Task: estimate the r²SCAN result for Fe7Ge3 (C2/m).
Answer: volume dependence of the magnetic moment, ∂ln m/∂ln V 0.70 and bulk modulus of elasticity 142 GPa

Task: estimate the r²SCAN result for tetragonal Fe₃Co₄Si (I4/mmm).
Answer: volume dependence of the magnetic moment, ∂ln m/∂ln V 0.37 and bulk modulus of elasticity 209 GPa

Task: estimate the r2SCAN+U result for Ca4Mn3SbO12 (P-1).
Answer: volume dependence of the magnetic moment, ∂ln m/∂ln V 0.52 and bulk modulus of elasticity 176 GPa

Q: What does r²SCAN give for tetragonal SmFe₂Ge₂ (I4/mmm) (remark: 4f moments left out)?
A: The volume dependence of the magnetic moment, ∂ln m/∂ln V is 0.63 and the bulk modulus of elasticity is 110 GPa.

Task: estimate the r²SCAN result for hexagonal YZrCu₂Ga₂ (P-6m2).
Answer: volume dependence of the magnetic moment, ∂ln m/∂ln V 0.25 and bulk modulus of elasticity 102 GPa

Q: What does r²SCAN give for tetragonal Ba₅Sr₄In₄ (I4/m)?
A: The volume dependence of the magnetic moment, ∂ln m/∂ln V is 1.62 and the bulk modulus of elasticity is 18.4 GPa.

Q: What does r²SCAN give for monoclinic Sc₄TeSe (P2₁/m)?
A: The volume dependence of the magnetic moment, ∂ln m/∂ln V is 1.34 and the bulk modulus of elasticity is 69.7 GPa.

Task: estimate the r²SCAN result for ThMn12-type YFe₁₂.
Answer: volume dependence of the magnetic moment, ∂ln m/∂ln V 0.57 and bulk modulus of elasticity 135 GPa